| compound | space group | case | functional | remark | result |
|---|---|---|---|---|---|
| clean monoclinic HfO2(001) surface | - | O atom (bonded to Mo) of intact adsorbed MoO2Cl2, 0.95 nm⁻² coverage | HSE06 ΔSCF on r2SCAN+rVV10 geometries | not checked against measurements; the surface is metastable, as it has a lower form; partly dissociated, with a bond stretched by over 18%; at best metastable, as a reacted form is lower; a bond of the surface opens | O 1s binding energy shift relative to O bonded to Mo in gas-phase MoO2Cl2 -1.96 eV |
| InGaZnO4 (amorphous, quench rate = 270 K/ps) | - | O atom (bonded to 1 In, 2 Ga and 1 Zn; 2.68 Å from the defect) at an O vacancy holding two H (charge +2; as one H on metal and a hydroxyl; the missing O was bonded to 2 In and 2 Zn; nearest metals Zn at 1.7 Å, Zn at 1.9 Å, In at 2.9 Å, In at 3.4 Å and Ga at 3.5 Å) | r2SCAN | not checked against measurements; a learned potential made the glass; includes a lasting rearrangement of the glass; without the cell's charged background, about 0.2 eV higher per unit of positive charge; with the core hole its sign may differ | ΔEB(O 1s, initial state) with respect to the pristine-film O average 0.16 eV; defect-induced initial-state shift in the O 1s binding energy of the same atom 0.07 eV |
| elementary step CHCO* + * → CH* + CO* on W(110) | - | - | rev-vdW-DF2 | this method missed its lab check | activation energy (Ea) relative to the adsorbed reactant state 0.82 eV |
| the gas-phase reaction Hf(NMe2)3(OtBu) → Hf(NMe2)3(OH) + Me2C=CH2 | - | - | CCSD(T)//PBE0-D3(BJ) | not checked against measurements | ΔH‡ (298 K), one step 264.7 kJ mol⁻¹ |
| isolated neutral Be–Nb atom pair | - | lowest-energy state found, with respect to the isolated atoms | scalar-relativistic MP2 | not checked against measurements | interaction energy at a separation of 0.1 Å 11190.5 eV; interaction energy at a separation of 0.125 Å 7713.4 eV; interaction energy at a separation of 0.15 Å 5572.6 eV; interaction energy at a separation of 0.2 Å 3245.1 eV; interaction energy at a separation of 0.25 Å 2107.0 eV; interaction energy at a separation of 0.3 Å 1445.8 eV |
| amorphous SiO2 surface with an OH density of 4.1 nm⁻² | - | full inhibitor layer of trimethoxy(propyl)silane (bound by Si(nPr)(OMe)3 + H* → SiC5H13O2* + CH4O), 1.45 nm² periodic slab, molecular surface concentration 2.8 nm⁻² | r2SCAN+rVV10 | one patch of a glass that a learned potential made; the slab has a lower form; this layer may not form | absolute energy of the slab's highest occupied level (vs. vacuum) -6.47 eV; conduction band minimum of the slab relative to vacuum -1.16 eV |
| Ru | P63/mmc | Zr on Ru's site at the top of the slip by 1/3[1-100] on (0001) | RPBE on r2SCAN geometries | not checked against measurements; the reference site may not be converged | E_seg at the site nearest the fault plane, negative for binding -0.649 eV |
| gaseous Si(NEtMe)(OMe)3 | - | name: (ethylmethylamino)trimethoxysilane | ωB97X-D3(BJ) | - | distance between the silicon and nitrogen atoms 1.700 Å; central atom–ligand distance d(Si–O) 1.641 Å; smallest angle subtended at silicon by its nitrogen and oxygen neighbours 107 deg; max. bond angle N-Si-O 116 deg; smallest angle between two Si–O bonds at the same Si atom 105 deg; widest O–Si–O angle 113 deg |